compound, space group, system, method, separation of the ruthenium–silicon neighbours most extended by the load at 0% applied tensile strain [Å], separation of the ruthenium–silicon neighbours most extended by the load at 1.2% applied tensile strain [Å], separation of the ruthenium–silicon neighbours most extended by the load at 3% applied tensile strain [Å], separation of the ruthenium–silicon neighbours most extended by the load at 6% applied tensile strain [Å]
RuSi, Pm-3m, "in uniaxial strain normal to (111), lateral lattice held", r2SCAN, 2.523, 2.553, 2.599, 2.674